[DFT (PBEsol)] AgAuAl₂S₄ (I4̄, tetragonal) (remark: doubtful): mean electronic relative permittivity = 7.031, long-wavelength refractive index (mean over directions) = 2.652
[r2SCAN meta-GGA] AlInSSe₂ (Cc, monoclinic): mean electronic relative permittivity = 5.639, long-wavelength refractive index (mean over directions) = 2.375
[DFT (PBEsol)] KYSe₂ (C2/m, monoclinic) (remark: doubtful: it relaxed to a cell whose proportions differ from the given one's by over 8%): mean electronic relative permittivity = 5.591, long-wavelength refractive index (mean over directions) = 2.365
[r2SCAN+D3(BJ)-ATM] Mg₂SnGeN₄ (Pmn2₁, orthorhombic), under uniaxial strain of -0.5% in the [100] direction: mean electronic relative permittivity = 5.107, long-wavelength refractive index (mean over directions) = 2.260
[r2SCAN meta-GGA] K₂SrOsO₆ (Fm3̄m, cubic) (remark: doubtful): mean electronic relative permittivity = 3.905, long-wavelength refractive index (mean over directions) = 1.976
[DFT-LDA] MgCdSSe (Pmc2₁, orthorhombic): mean electronic relative permittivity = 5.540, long-wavelength refractive index (mean over directions) = 2.354
[r2SCAN meta-GGA] KTlTeSe₄ (Cm, monoclinic), +1.6% biaxial strain parallel to (001) (remark: doubtful): mean electronic relative permittivity = 9.305, long-wavelength refractive index (mean over directions) = 3.050
[DFT (PBEsol)] BaGa₂Se₄ (Cccm, orthorhombic): mean electronic relative permittivity = 6.362, long-wavelength refractive index (mean over directions) = 2.522
[r2SCAN meta-GGA] Cs2MgBr4 (I4/mmm): mean electronic relative permittivity = 2.813, long-wavelength refractive index (mean over directions) = 1.677, birefringence (extraordinary less ordinary index) = -0.021
[DFT-LDA] K₂CaTa₂O₇ (I4/mmm, tetragonal): mean electronic relative permittivity = 4.226, long-wavelength refractive index (mean over directions) = 2.056, birefringence (extraordinary less ordinary index) = -0.138
[r2SCAN meta-GGA] Ca₄TeSeF₄ (Cmmm, orthorhombic): mean electronic relative permittivity = 4.253, long-wavelength refractive index (mean over directions) = 2.062
[DFT (PBEsol)] Ca₆HfS₈ (Fm3̄m, cubic): mean electronic relative permittivity = 5.294, long-wavelength refractive index (mean over directions) = 2.301, birefringence (extraordinary less ordinary index) = 0.000